Computed values

Zr4BN3 (space group Pm-3m) by DFT-r2SCAN → magnetic moment 0.00 μ_B/atom
SmCoGe2 (space group Cmcm) by DFT-r2SCAN (remark: 4f moments left out) → magnetic moment 0.00 μ_B/atom
TcAs (space group P2_13) by DFT-r2SCAN → magnetic moment 0.00 μ_B/atom
Y3Os8B6 (space group Fmmm) by DFT-r2SCAN → magnetic moment 0.00 μ_B/atom
Hg3AsS4Cl (space group P6_3mc) by DFT-r2SCAN → magnetic moment 0.00 μ_B/atom
Ba2GeSb4S10 (space group P4_2/mbc) by r²SCAN+rVV10 → magnetic moment 0.00 μ_B/atom
TbAgTe2 (space group P-421m) by DFT-r2SCAN (remark: 4f moments left out) → magnetic moment 0.00 μ_B/atom
Pd2CdIn (space group Fm-3m) by DFT-r2SCAN → magnetic moment 0.00 μ_B/atom